Computed values

We ran HSE06-D3//r²SCAN+rVV10 on Zn(iPr)2 adsorbed on α-cristobalite SiO2(101) with 4.9 single silanols per nm² (molecular adsorbate, areal density 0.61 nm⁻²) (remark: the same calculation in r2SCAN+rVV10 missed its lab check) and found that its Ead (negative values indicate attraction to the surface) is -0.78 eV.
When an N atom (in C2H7InNO; bonded to 2 C and In, and to Ga of the surface) of the adsorbed product of the step O-In(NMe2)2* + H2O → O-In(NMe2)(OH)* + HNMe2 (earlier: In(NMe2)3 monomer binds at O-H and loses NMe2 as HNMe2) on amorphous InGaZnO4 with 6.9 OH groups/nm² (adsorption density 0.86 nm⁻²) is calculated with HSE06 ΔSCF on r²SCAN+rVV10 geometries (remark: not checked against measurements; one small patch, and a learned potential made the glass; the surface is metastable, as it has a lower form; the product may have lower forms), the core-level N 1s binding-energy shift (relative to N bonded to 2 C and In in gaseous In(NMe2)3) is 0.63 eV.
We ran r²SCAN+rVV10 on a free-standing (100) film of 8 cation layers cut from tetragonal (P42/nmc) HfO2 (indexed on a 3.6 × 3.6 × 5.2 Å cell, with 1 H2O taken up on each face per 37 Å² cell) (remark: not checked against measurements; it may have no barrier to the lower form; sensitive to the arrangement of H; only metastable) and found that its cation layer 1–2 spacing (numbering from the higher-E_vac side) is 1.628 Å, its cation layer 2–3 spacing (numbering from the higher-E_vac side) is 1.859 Å, its cation layer 3–4 spacing (numbering from the higher-E_vac side) is 1.755 Å, its cation layer 4–5 spacing (numbering from the higher-E_vac side) is 1.831 Å, its cation layer 5–6 spacing (numbering from the higher-E_vac side) is 1.697 Å and its cation layer 6–7 spacing (numbering from the higher-E_vac side) is 2.004 Å.
When [In(C4H5NO4)(H2O)4]⁺(aq) (capped trigonal prismatic, singlet, ligand bound by 1 amine N and 2 carboxyl O; ligand, in any protonation state: iminodiacetate) is calculated with B3LYP-D4/C-PCM with no outer waters, the highest harmonic vibrational frequency is 3816 cm-1.
When the fcc Cu(111) / 3 atomic planes of Ta-terminated rock-salt TaN(111) / fcc Cu(111) junction (listed from the bottom up, matched at 13:9:13 surface cells, strained by up to 1.5%, each crystal's close-packed rows turned from the last one's by 14° then 14°, the two leads twinned) is calculated with r2SCAN (remark: an idealized interface), the interlayer separation, lower copper to TaN is 2.20 Å, the closest Cu-N approach between the lower Cu and the TaN is 3.45 Å and the closest Cu-Ta approach between the lower Cu and the TaN is 2.47 Å.
When the gas-phase reaction [PbMe2]2 → 2 PbMe2 is calculated with r²SCAN-D4//PBE0-D3(BJ) (remark: not checked against measurements), the enthalpy change of dissociation at 298 K is 67.1 kJ mol⁻¹.
When a 5-atom Cu cluster on bare bixbyite In2O3(111) (lowest total energy among the structures sampled, no cluster-surface reaction) is calculated with PBEsol (remark: the same calculation in r2SCAN+rVV10 missed its lab check; rests on an intact structure that is metastable against reacting with the surface), the fragmentation energy into adsorbed clusters of 3 and 2 atoms is 0.86 eV.
When TlNa2 (space group #20) (crystal structure from r2SCAN, cell edges a, c, b in order of increasing length) is calculated with HSE06 (remark: its Fermi surface is small, so slight doping could change this greatly), the areal ballistic conductance for transport normal to the (001) plane is 0.0441 ×10¹⁵ S/m², the areal ballistic conductance for transport normal to the (100) plane is 0.0471 ×10¹⁵ S/m², the areal ballistic conductance for transport normal to the (010) plane is 0.0386 ×10¹⁵ S/m², the areal ballistic conductance for transport normal to the (110) plane is 0.0448 ×10¹⁵ S/m², the areal ballistic conductance for transport normal to the (101) plane is 0.0458 ×10¹⁵ S/m² and the areal ballistic conductance for transport normal to the (011) plane is 0.0432 ×10¹⁵ S/m².